Simulation summary

ZnTiAs2O6 in Pm | DFT (r2SCAN) | average Bader volume per Zn atom 10.5 Å³ | average Bader volume per Ti atom 7.3 Å³ | average Bader volume per As atom 16.5 Å³ | average Bader volume per O atom 14.2 Å³
PbTe2 in Pnnm | r²SCAN+rVV10 | average Bader volume per Pb atom 28.7 Å³ | average Bader volume per Te atom 43.1 Å³
ScZrGe2 in P2/c | DFT (r2SCAN) | average Bader volume per Sc atom 11.7 Å³ | average Bader volume per Zr atom 15.9 Å³ | average Bader volume per Ge atom 24.1 Å³
La5As4Te in Immm | r²SCAN+rVV10 | average Bader volume per La atom 23.3 Å³ | average Bader volume per As atom 36.3 Å³ | average Bader volume per Te atom 40.6 Å³
LaPdCuAl in R3m | DFT (r2SCAN) | average Bader volume per La atom 23.6 Å³ | average Bader volume per Pd atom 26.4 Å³ | average Bader volume per Cu atom 19.9 Å³ | average Bader volume per Al atom 12.4 Å³
CrMn4Co10Si5 in R-3m | DFT (r2SCAN) | average Bader volume per Cr atom 9.2 Å³ | average Bader volume per Mn atom 9.5 Å³ | average Bader volume per Co atom 11.2 Å³ | average Bader volume per Si atom 11.7 Å³
Sc(SH)S in Cmc21 | r²SCAN+rVV10 | average Bader volume per Sc atom 10.1 Å³ | average Bader volume per H atom 6.9 Å³ | average Bader volume per S atom 30.3 Å³
Sc6SiP2S3 in C2/m | DFT (r2SCAN) | average Bader volume per Sc atom 10.8 Å³ | average Bader volume per Si atom 28.1 Å³ | average Bader volume per P atom 26.8 Å³ | average Bader volume per S atom 25.7 Å³
PtBi3 in Im-3 | r²SCAN+rVV10 | average Bader volume per Pt atom 24.8 Å³ | average Bader volume per Bi atom 31.3 Å³
YRh2Sn4 in Pnma | DFT (r2SCAN) | average Bader volume per Y atom 16.3 Å³ | average Bader volume per Rh atom 21.3 Å³ | average Bader volume per Sn atom 21.9 Å³
WNi14Ga in P4/mmm | DFT (r2SCAN) | average Bader volume per W atom 13.2 Å³ | average Bader volume per Ni atom 10.8 Å³ | average Bader volume per Ga atom 10.8 Å³
TeSe2 in R-3m | r²SCAN+rVV10 | average Bader volume per Te atom 22.2 Å³ | average Bader volume per Se atom 30.4 Å³
Mg8RhAg2 in C2/m | DFT (r2SCAN) | average Bader volume per Mg atom 7.9 Å³ | average Bader volume per Rh atom 58.0 Å³ | average Bader volume per Ag atom 46.0 Å³
KHTeOF4 in P21 | DFT (r2SCAN) | average Bader volume per K atom 20.0 Å³ | average Bader volume per H atom 1.7 Å³ | average Bader volume per Te atom 16.0 Å³ | average Bader volume per O atom 16.9 Å³ | average Bader volume per F atom 16.6 Å³
YZr5Al3 in P63/mcm | DFT (r2SCAN) | average Bader volume per Y atom 17.4 Å³ | average Bader volume per Zr atom 19.7 Å³ | average Bader volume per Al atom 25.3 Å³
BaRhAs in P213 | r²SCAN+rVV10 | average Bader volume per Ba atom 26.6 Å³ | average Bader volume per Rh atom 23.4 Å³ | average Bader volume per As atom 23.9 Å³
Sr5InAl8 in R-3m | DFT (r2SCAN) | average Bader volume per Sr atom 21.0 Å³ | average Bader volume per In atom 31.3 Å³ | average Bader volume per Al atom 28.0 Å³
Ca2Ni3RuAs4 in P-4m2 | DFT (r2SCAN) | average Bader volume per Ca atom 12.9 Å³ | average Bader volume per Ni atom 13.7 Å³ | average Bader volume per Ru atom 18.9 Å³ | average Bader volume per As atom 19.7 Å³
Rb2AgLuF6 in I4/m | DFT (r2SCAN) | average Bader volume per Rb atom 26.1 Å³ | average Bader volume per Ag atom 19.5 Å³ | average Bader volume per Lu atom 11.6 Å³ | average Bader volume per F atom 16.3 Å³
CaAu2GaAl in I-4m2 | DFT (r2SCAN) | average Bader volume per Ca atom 14.4 Å³ | average Bader volume per Au atom 30.9 Å³ | average Bader volume per Ga atom 16.3 Å³ | average Bader volume per Al atom 9.2 Å³
Na3AlS3 in P21/c | DFT (r2SCAN) | average Bader volume per Na atom 10.0 Å³ | average Bader volume per Al atom 5.1 Å³ | average Bader volume per S atom 39.7 Å³
W8Fe in I4/mmm | DFT (r2SCAN) | average Bader volume per W atom 16.0 Å³ | average Bader volume per Fe atom 11.9 Å³
La2MgO4 in I4/mmm | DFT (r2SCAN) | average Bader volume per La atom 18.2 Å³ | average Bader volume per Mg atom 4.2 Å³ | average Bader volume per O atom 13.6 Å³
La12ScCo7 in R-3 | DFT (r2SCAN) | average Bader volume per La atom 32.2 Å³ | average Bader volume per Sc atom 11.4 Å³ | average Bader volume per Co atom 23.0 Å³
CsTlMgBr4 in P21/m | r²SCAN+rVV10 | average Bader volume per Cs atom 39.8 Å³ | average Bader volume per Tl atom 32.0 Å³ | average Bader volume per Mg atom 6.2 Å³ | average Bader volume per Br atom 41.9 Å³
Ti6WAl3 in P21/m | DFT (r2SCAN) | average Bader volume per Ti atom 12.7 Å³ | average Bader volume per W atom 26.0 Å³ | average Bader volume per Al atom 20.6 Å³
Mg3CuAg2 in P4/mmm | DFT (r2SCAN) | average Bader volume per Mg atom 6.1 Å³ | average Bader volume per Cu atom 26.0 Å³ | average Bader volume per Ag atom 29.0 Å³
Hf3Cu2Zn4 in C2/m | DFT (r2SCAN) | average Bader volume per Hf atom 15.1 Å³ | average Bader volume per Cu atom 16.5 Å³ | average Bader volume per Zn atom 16.5 Å³
Zr2Mn2Si2C in C2/m | DFT (r2SCAN) | average Bader volume per Zr atom 13.6 Å³ | average Bader volume per Mn atom 11.8 Å³ | average Bader volume per Si atom 18.0 Å³ | average Bader volume per C atom 12.2 Å³
Cr2Te2Se in R-3m | r²SCAN+rVV10 | average Bader volume per Cr atom 11.8 Å³ | average Bader volume per Te atom 35.0 Å³ | average Bader volume per Se atom 25.1 Å³
Li3MnBr6 in P21/c | r²SCAN+U+rVV10 | average Bader volume per Li atom 4.0 Å³ | average Bader volume per Mn atom 10.9 Å³ | average Bader volume per Br atom 36.0 Å³
Na4AgCu3F12 in Im-3 | r²SCAN+U | average Bader volume per Na atom 7.3 Å³ | average Bader volume per Ag atom 21.3 Å³ | average Bader volume per Cu atom 10.6 Å³ | average Bader volume per F atom 14.1 Å³